ZrMoN₂(112̄0) slab (P6̄m2, hexagonal), 4.4 Å thick / PET-MAD-S 1.6 (machine-learned potential) / surface energy per unit area: 2.3 J m-2
Ni2O3 (R-3c) / DFT-PBEsol / net magnetization: 0.0 μB per atom
anatase hafnium(IV) oxide (I4₁/amd, tetragonal), Va_Hf⁰, periodic cell with 30 atoms / DFT-PBEsol / mean radial displacement of the defect's first coordination shell (positive outward): 0.193 Å / maximum change in position of a host atom: 0.250 Å
CdZnSe2 (P-4m2), Mg substituting for Zn, 1 in 8 / DFT-PBEsol (remark: doubtful) / ΔE_sub: -1.1 eV
BaScGa8 (C2/m), (010) surface, 4.6 Å film / DFT-PBEsol / calculated energy gap: 0.0 eV
zinc monosulfide (Cm, monoclinic), Va_Zn⁰ (site 5 of 5), periodic cell with 30 atoms / DFT-PBE (remark: doubtful) / total magnetic moment per cell: 0.461 μB / largest single-site spin moment (m_max): 0.071 μB
palladium monotelluride, (112̄0) thin film, ~10 Å thick, outermost Pd replaced by Ni / DFT-PBE / average DOS within approximately ±0.2 eV of the Fermi level: 0.611 states/eV per atom
bismuth orthophosphate(001) slab (Cmcm, orthorhombic), 3.6 Å thick / DFT-PBEsol / ionization potential: 7.1 eV